DFT-PBEsol run on Ag (metallic silver) (space group Fm-3m, cubic), Ag-site Au impurity at the edge dislocation (b = 1/2⟨110⟩), slip vector 1/2⟨110⟩ on (111), line sense along ⟨112⟩, one defect per 9.9 Å of dislocation length finished: distance between Au and its closest neighboring atom in the bulk = 2.87 Å, Lowdin charge of Au, bulk = 0.09 e